{"compound": "tetragonal LiCu3", "space_group": "I4/mmm", "method": "DFT (PBEsol)", "volume [Å³/atom]": 11.4}
{"compound": "monoclinic YBi7Si8O28", "space_group": "C2", "method": "r²SCANh", "volume [Å³/atom]": 13.7}
{"compound": "hexagonal InMoS2", "space_group": "P-6m2", "method": "r2SCAN meta-GGA", "volume [Å³/atom]": 20.5}
{"compound": "hexagonal LaRh3Cu2", "space_group": "P6/mmm", "method": "r²SCAN+rVV10", "volume [Å³/atom]": 16.3}
{"compound": "Zr4InC3", "space_group": "P63/mmc", "method": "r2SCAN meta-GGA", "volume [Å³/atom]": 15.8}
{"compound": "tetragonal In2GeTe", "space_group": "I-42d", "method": "DFT (PBEsol)", "volume [Å³/atom]": 32.3}
{"compound": "monoclinic GaSnF5", "space_group": "C2/c", "method": "r2SCAN meta-GGA", "volume [Å³/atom]": 14.0}
{"compound": "FeCrTeO6", "space_group": "P42nm", "method": "r2SCAN meta-GGA", "volume [Å³/atom]": 10.6}